Simulation summary

## Mg$_{6}$TeSe$_{5}$ [C2/m, #12]
DFT (PBEsol) results
mean clamped-ion dielectric constant: 7.089
long-wavelength refractive index n$_{∞}$ averaged over polarisation directions: 2.663

## Ti$_{4}$N$_{4}$SO [Cm, #8]
DFT (PBEsol) results
mean clamped-ion dielectric constant: 7.015
long-wavelength refractive index n$_{∞}$ averaged over polarisation directions: 2.649

## Mg$_{5}$CaP$_{4}$ [P-3m1, #164]
DFT (LDA) results
mean clamped-ion dielectric constant: 8.758
long-wavelength refractive index n$_{∞}$ averaged over polarisation directions: 2.959

## Ta$_{2}$Cd$_{3}$ZnN$_{6}$ [C2/m, #12]
DFT (r2SCAN) results
mean clamped-ion dielectric constant: 9.941
long-wavelength refractive index n$_{∞}$ averaged over polarisation directions: 3.153

## KFr$_{3}$Br$_{2}$Cl$_{2}$ [Cmmm, #65]
DFT (PBEsol) results
mean clamped-ion dielectric constant: 2.663
long-wavelength refractive index n$_{∞}$ averaged over polarisation directions: 1.632

## HfZn$_{2}$GeO$_{6}$ [R3, #146]
DFT (PBEsol) results
mean clamped-ion dielectric constant: 4.653
long-wavelength refractive index n$_{∞}$ averaged over polarisation directions: 2.157
birefringence n$_{∥}$ − n$_{⊥}$ relative to the optic axis: -0.106

## SnPb$_{4}$SSe$_{4}$ [I4/m, #87]
EV93 results
remark: doubtful
mean clamped-ion dielectric constant: 17.72
long-wavelength refractive index n$_{∞}$ averaged over polarisation directions: 4.209

## AlGa$_{2}$As$_{3}$ [P31m, #157]
GAM results
remark: doubtful
mean clamped-ion dielectric constant: 11.10
long-wavelength refractive index n$_{∞}$ averaged over polarisation directions: 3.332